r2SCAN gives Ba5Si2Sb in I4/mcm a shear elastic modulus of 17.6 GPa, a modulus of elasticity in tension of 43.6 GPa, a Poisson coefficient of 0.24, a D_calc of 4.60 g cm⁻³, a bulk modulus under hydrostatic loading of 27.9 GPa and a Ranganathan–Ostoja-Starzewski anisotropy index of 0.19. r2SCAN gives La3Pd12Al in P4/mmm a shear elastic modulus of 43.5 GPa, a modulus of elasticity in tension of 117 GPa, a Poisson coefficient of 0.35, a D_calc of 10.2 g cm⁻³, a bulk modulus under hydrostatic loading of 128 GPa and a Ranganathan–Ostoja-Starzewski anisotropy index of 0.13. r2SCAN predicts that Y2Ni4AlSi3 in P-4m2 has a shear elastic modulus of 70.6 GPa, a modulus of elasticity in tension of 182 GPa, a Poisson coefficient of 0.29, a D_calc of 5.81 g cm⁻³, a bulk modulus under hydrostatic loading of 144 GPa and a Ranganathan–Ostoja-Starzewski anisotropy index of 0.31. r2SCAN+U predicts that Mg4FeO5 in P-1 has a shear elastic modulus of 116 GPa, a modulus of elasticity in tension of 283 GPa, a Poisson coefficient of 0.22, a D_calc of 4.08 g cm⁻³, a bulk modulus under hydrostatic loading of 168 GPa and a Ranganathan–Ostoja-Starzewski anisotropy index of 0.10. In experiments on Mg0.8Fe0.2O (alloy, rock-salt, Fm-3m), the bulk modulus is 158 GPa (300 K, isothermal, second-order Birch-Murnaghan fit, X-ray diffraction).